Simulation summary

According to LDA, monoclinic ZrO2 of space group P21/c with a cation-site Ge fraction of 12.5%, dopants filling adjacent cation planes in sequence normal to the polar phase's b axis (relaxed lattice, Zr28Ge4O64 simulation cell) (remark: not checked against measurements) has a one third of the trace of the optical dielectric tensor of 5.19.